First-principles data

We ran r2SCAN+rVV10 on the band of the symmetric C-H stretch of CH2 bonded to two C (mixed with the C-H stretch of CH bonded to two C and Ir; the higher in wavenumber of 2 such; 2 modes per cell) at the reacting site after the step O-H* + Ir(EtCp)(cod) → O-Ir(cod)* + EtCpH (cod = 1,5-cyclooctadiene) on α-cristobalite SiO₂(101) surface with 4.9 single silanol groups per nm² (cell covering 1.6 square nanometres) (remark: not checked against measurements; the product may have lower forms) and found that its infrared intensity per cell for polarization perpendicular to the surface is 51 km/mol.